With r2SCAN+rVV10, we obtain for Y₅SiSe₅ (space group C2/m) an elastic constant C46 of 0.2 GPa. With r²SCAN, we obtain for Ru₂Sn₃ (space group Pcca) a n(Ru 4d) per atom summed over filled states of 7.6, an EF-referenced center of mass of the occupied Ru 4d partial DOS of -2.52 eV, a n(Sn 5s) per atom summed over filled states of 1.4, an EF-referenced center of mass of the occupied Sn 5s partial DOS of -7.86 eV, a n(Sn 5p) per atom summed over filled states of 2.4 and an EF-referenced center of mass of the occupied Sn 5p partial DOS of -3.86 eV. With r²SCAN, we obtain for La₂TiRh₄Si₃ (space group P4̄m2) an electric field gradient Vzz at La of -5.74 ×10²¹ V/m², an EFG asymmetry parameter η at the La site of 0.90, a magnitude of e²qQ/h at the La site of 28.6 MHz, a La NQR frequency ν_NQR (highest line) of 5.60 MHz, an electric field gradient Vzz at Ti of 3.28 ×10²¹ V/m² and an EFG asymmetry parameter η at the Ti site of 0.00. With r²SCAN, we obtain for LaBe₃P₃ (space group Pnma) a n(La 5d) per atom summed over filled states of 1.9, a n(La 4f) per atom summed over filled states of 0.2, an EF-referenced center of mass of the occupied La 4f partial DOS of -2.02 eV, a n(P 3p) per atom summed over filled states of 3.7 and an EF-referenced center of mass of the occupied P 3p partial DOS of -3.00 eV. With r2SCAN+U, we obtain for MnSn(PO4)2 (space group P21/m) a band-gap shift per unit pressure of -23.2 meV/GPa, a computed band gap volume deformation potential of 1.01 eV, a computed direct band gap deformation potential ∂Eg,dir/∂ln V of 0.92 eV, a relative change in magnetic moment per unit volumetric strain, (dM/M)/(dV/V) of 0.01 and a bulk modulus of 43.5 GPa. Calculations on NiRhCu₄ (space group P4/mmm) with r²SCAN yield an electric field gradient Vzz at Ni of -0.75 ×10²¹ V/m², an EFG asymmetry parameter η at the Ni site of 0.00, a magnitude of e²qQ/h at the Ni site of 2.95 MHz, a Ni NQR frequency ν_NQR (highest line) of 1.47 MHz, an electric field gradient Vzz at Rh of -3.44 ×10²¹ V/m² and an EFG asymmetry parameter η at the Rh site of 0.00. With r²SCAN, we obtain for Ti₄V₂Ga₃C₃ (space group C2/c) a n(Ti 3d) per atom summed over filled states of 2.8, an EF-referenced center of mass of the occupied Ti 3d partial DOS of -2.49 eV, a n(V 3d) per atom summed over filled states of 3.8, an EF-referenced center of mass of the occupied V 3d partial DOS of -2.46 eV, a n(Ga 4s) per atom summed over filled states of 1.2 and an EF-referenced center of mass of the occupied Ga 4s partial DOS of -6.19 eV. Calculations on MgHfZr₂N₄ (space group P2/m) with r²SCAN yield an electronic density of states at the Fermi level N(EF) of 0.22 per eV per atom. With r²SCAN, we obtain for Tm₄Ni₂InGe₄ (space group C2/m) a G-modulus of 63.8 GPa, an elastic modulus of 158 GPa, a Poisson's ratio σ of 0.24, a mass per unit volume of 9.54 g/cm^3, a bulk modulus of 101 GPa and a universal anisotropy of 0.22. Calculations on K₃CuF₆ (potassium hexafluorocuprate(III)) (space group P1̄) with HSE06 yield a computed electronic band gap of 4.38 eV. With r2SCAN+rVV10, we obtain for β-rhenium tetrachloride an elastic constant C11 of 71.3 GPa, an elastic constant C12 of 8.9 GPa, an elastic constant C13 of 10.4 GPa, an elastic constant C22 of 23.9 GPa, an elastic constant C23 of 7.0 GPa and an elastic constant C33 of 26.6 GPa. Calculations on Cs₂NpSnTe₄ (space group P2/m) with r2SCAN+rVV10 yield an electron effective mass at 4° from the a axis of 2.2 mₑ, an electron m* (∥ b) of 4.5 mₑ and an electron effective mass at 4° from c* of 23 mₑ.